amorphous mixed oxide of indium, gallium and zinc in the atomic proportions 3:1:2, O atom (neighbours In at 2.10 Å (which has 5 O), In at 2.19 Å (5 O), In at 2.20 Å (6 O), In at 2.22 Å (6 O)), quenched structure 1, no defects, broadening of 1 eV, energy axis shifted so the ZnO peak matches experiment
functional: LAK with a full core hole on r²SCAN geometries
remark: not checked against measurements; a learned potential made the glass
X-ray absorption cross-section σ at O K-edge peak 1 of 3: 1.13 Mb
oxygen K-edge photoabsorption cross section at peak 2 of 3: 0.73 Mb
O K-edge XAS peak height (absolute cross section, 3rd of 3 peaks): 0.33 Mb

amorphous Al2O3 surface with an OH density of 7.2 nm⁻², reaction MoCl5 → MoCl4* + Cl* at a full inhibitor layer of benzotriazole (bound by benzotriazole + OH* → C6H4N3* + H2O; 3.6 per nm²), at a gas pressure of 10 Pa, in a 1.11 nm² simulation cell
functional: transition-state theory on optB88-vdW//r²SCAN+rVV10
remark: not checked against measurements; a structure isn't fully relaxed; from a constrained structure, not a true saddle; one patch of a glass that a learned potential made; the final products' energy is unknown; the slab has a lower form; the top may be a constrained point on the way into the layer; with estimated vibrations
log10 of the site-normalized net reaction rate in s⁻¹ at 250 °C, with competing channels neglected: -30.5
log10 of the site-normalized net reaction rate in s⁻¹ at 400 °C, with competing channels neglected: -24.3
log10 of the site-normalized net reaction rate in s⁻¹ at 550 °C, with competing channels neglected: -20.3

bixbyite In2O3 (space group Ia-3), As on O's site, charge +1, As relaxed off the site, no free-carrier scattering, 1e20 defects/cm³
functional: PBEsol (partly with r²SCAN force constants) + T-matrix and Boltzmann transport
remark: the same calculation in r2SCAN missed its lab check on dopants that give free carriers; the defect's scattering is probably a little low
κ_lat(200 K): 13.3 W m-1 K-1
κ_lat(400 K): 7.09 W m-1 K-1
κ_lat(600 K): 5.09 W m-1 K-1

electron-induced dipolar dissociation of gaseous POI into O⁻ and PI⁺
functional: ωB97M-V//ωB97X-D3(BJ)
remark: not checked against measurements
0 K thermochemical limit for the reaction: 13.46 eV

rock salt Ga0.75Sc0.25N with Lu on 12.5% of the cation sites, stress-free, one quasi-random Ga30Sc12Lu6N48 cell
functional: r²SCAN+rVV10
effective coordination number of gallium: 5.8
average length of bonds to Ga: 2.142 angstrom
effective coordination number of scandium: 5.9
average length of bonds to Sc: 2.207 angstrom
effective coordination number of lutetium: 5.9
average length of bonds to Lu: 2.257 angstrom

amorphous InGaZnO4 of low density (4.75 g/cm³), Zn atom (neighbours O at 1.86, 1.88 and 1.91 Å; nearest metal Ga at 3.06 Å; 4.62 Å from the defect) at an O vacancy (charge +1; the missing O was bonded to 1 Ga and 2 Zn; nearest metals Ga at 1.8 Å, Zn at 2.6 Å, Zn at 2.8 Å, In at 3.0 Å and Ga at 3.7 Å)
functional: r²SCAN
remark: not checked against measurements; a learned potential made the glass; the isotropic part lacks core polarization; this form is never the stable one in HSE06
a_iso(⁶⁷Zn): 20.1 MHz
smallest-magnitude principal component of the zinc-67 hyperfine interaction: 19.1 MHz
⁶⁷Zn hyperfine coupling Ayy (intermediate-magnitude principal value): 19.9 MHz
largest-magnitude principal value of the ⁶⁷Zn hyperfine tensor: 21.2 MHz

amorphous mixed oxide of indium, gallium and zinc in the atomic proportions 2:1:2, Zn atom (bonded to 4 O; 3.73 Å from the defect) at an O vacancy holding one H (charge -1; as H on metal; the missing O was bonded to 3 In and 1 Ga; nearest metals Ga at 1.6 Å, In at 2.2 Å, In at 2.4 Å, In at 2.5 Å and Ga at 3.4 Å)
functional: r²SCAN
remark: not checked against measurements; a learned potential made the glass; the structure isn't a minimum in HSE06; it may ionize in a larger cell; metals trap two of the electrons, and in HSE06 such forms are almost never as stable as charge +1; without the cell's charged background, about 0.2 eV higher per unit of positive charge; with the core hole its sign may differ
initial-state ΔBE(Zn 1s) vs. the Zn mean in the defect-free film: 0.00 eV
Zn 1s BE shift (initial state only, same atom, defective minus pristine): 0.04 eV

gas-phase protolysis Ir(acac)(CO)2 + HCOOH → Ir(HCOO)(CO)2 + Hacac, Hacac: acetylacetone (enol), acac: acetylacetonate
functional: transition-state theory with Eckart tunneling on PW6B95-D3(BJ)//ωB97X-D3(BJ)
remark: the same calculation in ωB97M-V missed its lab check on rates; a lower saddle may exist
log10 of the bimolecular rate constant in cm³/(molecule·s) at 100 °C (high-pressure limit): -20.0
log10 of the bimolecular rate constant in cm³/(molecule·s) at 200 °C (high-pressure limit): -18.8
log10 of the bimolecular rate constant in cm³/(molecule·s) at 300 °C (high-pressure limit): -18.0
log10 of the bimolecular rate constant in cm³/(molecule·s) at 400 °C (high-pressure limit): -17.5

hydroxylated monoclinic ZrO2(-111) surface (4.5 bridging OH/nm²), surface Zr atom (bonded to 6 O, and to F of the adsorbate; 1.5 Å below the adsorbate-free surface's top heavy atom) beside reacted XeF2 (split into Xe (with no bond to the surface) and 2 × F (on Zr)), surface coverage 0.75 nm⁻²
functional: PBEsol ΔSCF on r²SCAN+rVV10 geometries
remark: its lab check passed, but had no case like this; other products may be lower; less sure for a transition metal in a compound
ΔBE(Zr 3d5/2) vs. the substrate peak: -0.12 eV

Ge on Se's site in free-standing monolayer 2H-WSe2
functional: r²SCAN+rVV10
remark: not checked against measurements
formation energy when neutral (from diamond-structure Ge and solid Se): 3.30 eV

the reaction BH3* + F* → BH2* + HF* on Mo(111)
functional: r²SCAN+rVV10//rev-vdW-DF2
remark: not checked against measurements
reaction energy for separately adsorbed reactants and products: 1.28 eV

gas-phase reaction Hf(MeCp)(NH2)3 → Hf(MeCp)(NH2)2 + NH2
functional: a collision-limit estimate on ωB97M-V//PBE0-D3(BJ)
remark: not checked against measurements
upper-bound log10 k(p→∞) at 200 °C, with k in s⁻¹: -28.3
upper-bound log10 k(p→∞) at 300 °C, with k in s⁻¹: -20.1
upper-bound log10 k(p→∞) at 400 °C, with k in s⁻¹: -14.4

gas-phase reaction between MoO2Cl2 and SiH4 yielding the addition product MoH(O)(SiH3O)Cl2
functional: ωB97M-V//ωB97X-D3(BJ)
remark: not checked against measurements
enthalpy of activation at 298 K (singlet pathway, from separated reactants): 87.3 kJ mol⁻¹

the aqueous cleavage of the Ge-N bond of Ge(OH)3-NHGeH3 (a cluster model of germanium oxynitride) by HF, 3 further explicit waters, etchant at 1 mol/L, associative path
functional: LC-ωPBE-D3(BJ)/SMD//B3LYP-D4
remark: this method missed its lab check
effective activation Gibbs energy at 25 °C (maximum rise above the lowest preceding minimum, reactants included): 42.3 kJ mol⁻¹
log10 of the pseudo-first-order Eyring rate constant per bond in s⁻¹ at 25 °C and 1 mol/L etchant: 5.4

Al-substituted polar orthorhombic HfO2 with Al on 6.25% of cation sites and 1.56% of the O sites vacant to compensate it, (001)-oriented film, ε = 0% (biaxial), one Hf30Al2O63 special quasirandom structure, monodomain, x1 along the long cell axis, x3 along P referenced to fluorite
functional: r²SCAN
remark: not checked against measurements
stiffness coefficient C11: 323 GPa
stiffness coefficient C22: 396 GPa
stiffness coefficient C33: 409 GPa
stiffness coefficient C23: 133 GPa
stiffness coefficient C13: 95 GPa
stiffness coefficient C12: 123 GPa

loss of H⁺ from the monoanion C6H7O7⁻ to form the dianion C6H6O7²⁻ in water, ligand, in any protonation state: citrate
functional: r²SCAN-D4/SMD//B3LYP-D4 with 12 explicit outer waters
remark: the method's mean absolute error on like measurements is 2.0 log units
ionisation constant pKa at 25 °C: 5.1

gaseous CHCl=CHCl, name: (Z)-1,2-dichloroethylene
functional: r²SCAN-D4//ωB97X-D3(BJ)
remark: this method's mean absolute error is over its lab check's limit
vertical ionization energy: 9.47 eV

CHCHC(CCH)CHC* dissociation into CHCC(CH)CHC* and CH* on Ru(10-15)
functional: RPBE//rev-vdW-DF2
Ea from the adsorbed reactant: 1.27 eV

bare TiN(100), MoOF4 adsorbed on a full inhibitor layer of bis(dimethylamino)dimethylsilane (bound by SiMe2(NMe2)2 → SiC4H12N* + C2H6N*; 1.1 per nm²), less one molecule per cell,, 1.78 nm² cell, gas at 10 Pa
functional: transition-state theory on rev-vdW-DF2//r²SCAN+rVV10
remark: not checked against measurements; its electronic state is in doubt; with estimated vibrations
log10 of the equilibrium fractional coverage by the intact molecule at 400 °C, ignoring reactions: 0.0

free pair of neutral hydrogen and bismuth atoms, for the lowest-energy unrestricted determinant found
functional: scalar-relativistic r²SCAN
2M_S at R = 0.7 Å: 2
2M_S at R = 0.8 Å: 2
2M_S at R = 0.9 Å: 2
2M_S at R = 1 Å: 2
2M_S at R = 1.1 Å: 2
2M_S at R = 1.2 Å: 2

Al(acac)Cl adsorbed on Al/Ir-terminated IrAl(110), acac: acetylacetonate
functional: r²SCAN+rVV10//rev-vdW-DF2
remark: the same calculation in rev-vdW-DF2 missed its lab check
formation energy w.r.t. Al(s) + CH4(g) + H2O(g) + HCl(g) + H2(g): 0.27 eV

chlorine interstitial defect in a-In-Zn-O, In/Zn = 5/1, charge -1, as a chloride ion, with Cl bonded to In at 2.57 Å, In at 2.68 Å, In at 2.95 Å
functional: r²SCAN
remark: a learned potential made the glass
harmonic wavenumber of the highest localised defect vibration (host immobilised): 246 cm⁻¹
QTAIM charge of that Cl atom: -0.67 e

Ni_Pd defect 3.9 Å below the Pd(100) surface
functional: RPBE on rescaled rev-vdW-DF2 geometries
remark: the same calculation in rev-vdW-DF2 missed its lab check on pure metals; magnetic, but relaxed without spin
Ni-for-Pd replacement energy (reference states: ferromagnetic solid for Ni, elemental solid for Pd): 0.12 eV

perovskite CaTiO3 with 1 Sc for Ti and 1 Nb for Ti in 8 formula units, lowest arrangement found, stress-free, space group P1, pseudocubic axes a ≤ b ≤ c
functional: PBEsol
remark: the same calculation in PBEsol on the r2SCAN+rVV10 structure missed its lab check
clamped-ion permittivity ε∞,a: 5.84
high-frequency relative permittivity ε∞ in the b direction: 5.85
cc component of the high-frequency dielectric tensor ε∞: 5.77

polar orthorhombic (Pca21) ZrO2 with Y on 6.25% of the cation sites and compensating vacancies on 1.56% of the O sites, (001) film at +2% biaxial strain, one quasi-random Zr30Y2O63 cell, uniform polarization reversal with the polar and spacer layers swapping roles
functional: r²SCAN+rVV10
remark: not checked against measurements
energy difference between the reversed and initial states at fixed dopant positions: 9.4 meV per formula unit
Ps = ΔP/2 along the c axis: 40.4 μC/cm²

amorphous indium-gallium oxide (1:2 In:Ga), metal with a share of the trapped electrons at interstitial H (charge -1; with two electrons trapped on metals)
functional: HSE06 on r²SCAN geometries
remark: such values missed their lab check, which had only other elements; a learned potential made the glass; some sites may ionize in a larger cell; most sites include a lasting rearrangement of the glass; most sites are probably less stable than at charge +1
absolute value of C_Q(¹¹⁵In), averaged over the 3 sites with 5-fold oxygen coordination: 204 MHz

quartz (silicon(IV) oxide) (space group P3221), P_{Si}-N_{O} associate, charge 0, C1 symmetry, atom: the defect's N, with 1 P and 1 Si as neighbours
functional: r²SCAN
largest wavenumber from the one-atom partial Hessian (rest of the lattice frozen): 1262 cm⁻¹
ν̃_E (intermediate-stiffness axis, all other atoms fixed): 510 cm⁻¹
Einstein wavenumber along the softest principal axis (all other atoms fixed): 341 cm⁻¹

RhSi (space group Pnma)
functional: rev-vdW-DF2
d_min(Rh-Rh): 2.851 angstrom
nearest Rh–Si separation: 2.422 angstrom
d_min(Si-Si): 2.687 angstrom

fluorite-type platinum dialuminide
functional: r²SCAN + SOC
remark: not checked against measurements
electron-phonon coupling constant λ: 0.429
transport electron-phonon coupling constant λtr: 0.415
ωln (log-averaged phonon frequency): 16.5 meV

the reaction SiCl2CH3* → SiClCH3* + Cl* on W(110)
functional: r²SCAN+rVV10//rev-vdW-DF2
remark: not checked against measurements
reaction energy for separately adsorbed reactants and products: -0.59 eV

the gas-phase dissociation BBr3(NCMe) → BBr3 + MeCN, NCMe: acetonitrile
functional: PBE0-D3(BJ)//ωB97X-D3(BJ)
remark: not checked against measurements
ΔE_diss(0 K): 0.55 eV

one calcium atom on an unsupported hexagonal BN monolayer with a 21.8° tilt boundary of five- and seven-membered rings, with B-B bonds
functional: RPBE on r²SCAN+rVV10 geometries
remark: the same calculation in r2SCAN+rVV10 missed its lab check
Eb at the lowest-energy site, relative to the free atom (positive = bound): 0.11 eV
ETS − E_free atom for penetration through the sheet: 4.86 eV
energy at the most stable site relative to an adatom on the pristine sheet: -0.20 eV
transition-state energy of through-layer migration, adatom on the pristine layer as reference: 4.76 eV